DFT (r2SCAN) gives a (10-10) slab of W2Co3Si Laves phase a surface formation energy of 2.9 J/m2. hybrid DFT (HSE06) gives Ba5Sn2O9 [I4/mmm] a calculated bandgap energy of 4.1 eV. DFT (r2SCAN) predicts that ZnBeAlPN4 [I-4] has a rigidity modulus of 140 GPa and a tensile modulus of 345 GPa. DFT (r2SCAN) predicts that Ba3In2O6 [I4/mmm] has a hydrogenic donor binding energy of 16.3 meV, an effective donor Bohr radius aD of 20.0 angstrom and a static dielectric constant for point-charge screening of 21.9.